DFT results

Formula & Symmetry & Theory & Separation of the two highest valence bands in the VBM spin channel [eV] \\
\hline
NiGeSbO6 & P-31c & r2SCAN+U & 0.00 \\